{"formula": "hcp elemental iron", "case": "+0.75% (11-20) biaxial strain", "xc": "EAM (force field)", "lowest optical phonon at the zone centre (negative if imaginary) [cm⁻¹]": 93.70}
{"formula": "orthorhombic ordered Sn0.2Ge0.6Si0.2", "sg": "Imm2, No. 44", "xc": "r²SCAN", "lowest optical phonon at the zone centre (negative if imaginary) [cm⁻¹]": 51.17}